## (122) twin boundary of NiSi with the MnP structure
DFT (r2SCAN) results
d_min(Ni-Ni): 2.38 angstrom
shortest Ni–Si interatomic distance: 2.20 angstrom
d_min(Si-Si): 2.53 angstrom

## Σ5 (001) twist grain boundary in fluorite NiSi2
DFT (r2SCAN) results
remark: a lower structure may exist
d_min(Ni-Ni): 2.60 angstrom
shortest Ni–Si interatomic distance: 2.24 angstrom
d_min(Si-Si): 2.45 angstrom